| Compound | Case | Method | Remark | Molecular adsorption energy (negative if bound) [eV] |
|---|---|---|---|---|
| bare Ru(0001) | H2 adsorbed on a full inhibitor layer of bis(dimethylamino)dimethylsilane (bound by SiMe2(NMe2)2 → SiC6H17N2* + ½ H2; 1.9 per nm²), 1.57 nm² cell | optB88-vdW//r2SCAN+rVV10 | r2SCAN+rVV10 missed its lab check on layers' densities and losses; the reference surface relaxed to a lower form | -0.08 |
| pristine Mo(110) | TaCl5 adsorbed on a full inhibitor layer of butanethiol (bound by BuSH → C4H9S* + ½ H2; 5.9 per nm²), cell footprint 1.54 nm² | optB88-vdW//r2SCAN+rVV10 | not checked against measurements | -0.83 |
| pristine W(110) | (2,4-dimethylpentadienyl)(ethylcyclopentadienyl)ruthenium adsorbed, cell footprint 1.13 nm² | r2SCAN+rVV10 | crowded by its periodic images; the adsorbed molecule has a nearly broken bond | -4.43 |
| amorphous SiO2 film surface with an areal OH density of 4.1/nm² | (cyclopentadienyl)tris(dimethylamido)hafnium adsorbed on a full inhibitor layer of 2,2,6,6-tetramethyl-3,5-heptanedione (enol) (bound by Hthd + OH* → C11H19O2* + H2O; 1.4 per nm²), less one molecule per cell,, cell footprint 1.45 nm² | rev-vdW-DF2//r2SCAN+rVV10 | not checked against measurements; one patch of a glass that a learned potential made; the slab has a lower form | -0.93 |